HSE06 hybrid DFT gives a (111) slab of titanium trialuminide (TiAl3) (with a thickness of about 11 Å) a work function of 4.41 eV.
GGA-PBEsol predicts that IrCo4Pt(10-10) in P-3m1 (6.8-Å-thick slab) has a work function of 4.97 eV.